First-principles data

At the DFT (r2SCAN) level, LaZn2 (P6/mmm) shows a magnetic moment of 0.14 μB per atom.

At the DFT (r2SCAN) level, BiAuP2S6 (R3) shows a magnetic moment of 0.00 μB per atom.

According to r²SCAN+rVV10, Pt2ZrSe4 (I41/a) has a magnetic moment of 0.00 μB per atom.

According to r²SCAN+rVV10, Ga3AsS3 (P63mc) has a magnetic moment of 0.00 μB per atom.

At the DFT (r2SCAN) level, Ti5Pt3 (P63/mcm) shows a magnetic moment of 0.00 μB per atom.

At the hybrid DFT (HSE06) level, Rb4ZnP2 (R-3m) shows a magnetic moment of 0.00 μB per atom.

According to DFT (r2SCAN), Ag3SeS2 (I-4m2) has a magnetic moment of 0.00 μB per atom.

According to DFT (r2SCAN), AcZn2 (Imma) has a magnetic moment of 0.00 μB per atom.

At the DFT (r2SCAN) level, Ti2Os4ZnSi (R-3m) shows a magnetic moment of 0.00 μB per atom.

At the r²SCAN+rVV10 level, CuCdBeAlTe4 (I-4) shows a magnetic moment of 0.00 μB per atom.

At the hybrid DFT (HSE06) level, cubic Y2O3 (Ia-3) shows a magnetic moment of 0.00 μB per atom.

At the r²SCAN+rVV10 level, Cu2Ge3As2Te2 (Imm2) shows a magnetic moment of 0.00 μB per atom.

At the DFT (r2SCAN) level, Hf3Mo (Fm-3m) shows a magnetic moment of 0.24 μB per atom.

At the r²SCAN+rVV10 level, ScAlSe3 (R3m) shows a magnetic moment of 0.00 μB per atom.

According to DFT (r2SCAN), AgPSe (Cmc21) has a magnetic moment of 0.00 μB per atom.

According to r²SCAN+rVV10, InGeTe3 (P-31m) has a magnetic moment of 0.00 μB per atom.

According to DFT (r2SCAN), WFe2B2 (P4/mbm) has a magnetic moment of 0.73 μB per atom.

At the DFT (r2SCAN) level, LiVSe2 (P63/mmc) shows a magnetic moment of 0.00 μB per atom.

At the DFT (r2SCAN) level, TlAgS (Pnma) shows a magnetic moment of 0.00 μB per atom.

According to r²SCAN+U, Mg30CoTiO32 (P4/mmm) (remark: the magnetic order is undecided) has a magnetic moment of 0.05 μB per atom.

According to DFT (r2SCAN), BaAg3AuCd (P-6m2) has a magnetic moment of 0.00 μB per atom.

According to r²SCAN+rVV10, RbKSi6As6 (Pmc21) has a magnetic moment of 0.00 μB per atom.

At the DFT (r2SCAN) level, BaLaCu2O6 (Fm-3m) shows a magnetic moment of 0.00 μB per atom.

At the r²SCAN+rVV10 level, K3BaPr4CuSeS8 (Pmm2) (remark: 4f moments left out) shows a magnetic moment of 0.00 μB per atom.